{"compound": "MgHfIr2", "space_group": "Fm-3m", "method": "DFT-r2SCAN", "magnetic moment per atom [μB per atom]": 0.0}
{"compound": "SrCoTi2O6", "space_group": "#31", "method": "r2SCAN+U", "calculated lowest direct bandgap [eV]": 2.47}
{"compound": "K2Sb4S7", "space_group": "#15", "method": "r2SCAN+rVV10", "bulk modulus [GPa]": 23}
{"compound": "K2Ge2O3", "space_group": "#166", "system": "carriers: both", "method": "PBEsol, with HSE06's band energies", "hole transport lifetime τtr [fs]": 25, "magnitude of the Seebeck coefficient at a hole concentration of 10¹⁸ cm⁻³ in that model [μV K⁻¹]": 290, "acoustic scattering fraction of the p-type resistivity ρac/ρ (nearest 5%) [%]": 0.00, "valence-band DOS mass m*_DOS based on HSE06 band energies [m0]": 0.29, "μ_amb [cm² V⁻¹ s⁻¹]": 92}
{"compound": "CdGeN2", "space_group": "Pna21", "method": "DFT-r2SCAN", "magnetic moment per atom [μB per atom]": 0.0}
{"compound": "MgAuAl", "space_group": "P4/nmm", "system": "(112) surface", "method": "DFT-r2SCAN", "surface energy σ [J/m2]": 0.9}
{"compound": "KMgHF2", "space_group": "#10", "method": "DFT-HSE06", "calculated VBM–CBM gap [eV]": 6.7}
{"compound": "CaGe(BO3)2", "space_group": "#148", "method": "DFT-r2SCAN", "volume [Å³/atom]": 10}
{"compound": "perovskite MnSnO3", "space_group": "#62", "method": "r2SCAN+U", "elastic shear modulus [GPa]": 84, "modulus of elasticity [GPa]": 217}
{"compound": "CuAl3Se", "space_group": "#166", "method": "DFT-r2SCAN", "calculated VBM–CBM gap [eV]": 0.0}
{"compound": "Nb3P", "space_group": "#82", "method": "DFT-r2SCAN", "formation energy per atom [eV atom⁻¹]": -0.7}
{"compound": "NaNbTe2", "space_group": "P63/mmc", "system": "(10-10) surface", "method": "DFT-r2SCAN", "work function φ [eV]": 3.5}
{"compound": "Si2(CN2)N2", "space_group": "#9", "method": "r2SCAN+rVV10", "magnetic moment per atom [μB per atom]": 0.0}
{"compound": "AlTe", "space_group": "#166", "system": "carriers: electrons", "method": "PBEsol, with the gap widened to HSE06's", "electronic part of the relative permittivity after widening the bandgap to that of HSE06": 7.2, "static dielectric constant ε0 with a scissor correction to the HSE06 gap": 8.8}
{"compound": "Li2MgTa2Nb2O8", "space_group": "Pm", "system": "(001) surface", "method": "DFT-r2SCAN", "remark": "may be polar", "surface energy σ [J/m2]": 1.8}
{"compound": "Mg2InH2", "space_group": "#139", "system": "spin-orbit: if heavy", "method": "DFT-r2SCAN", "minimum over directions of the phonon-limited resistivity ρ at 300 K (r2SCAN, with SOC correction if any) [uOhm cm]": 6.68, "r2SCAN electrical resistivity anisotropy ratio (max/min, including any SOC correction)": 7.23, "phonon-limited resistivity at 77 K from the Ziman formula (r2SCAN, including any spin-orbit correction) [uOhm cm]": 1.73, "relative increase in electron-phonon resistivity with temperature at 300 K in r²SCAN (spin-orbit correction included, if any) [% per K]": 0.378, "electron Drude lifetime τD at T = 300 K from r2SCAN, with spin–orbit correction if any [fs]": 12.4, "ωp (r2SCAN + SOC correction, if any) [eV]": 6.48}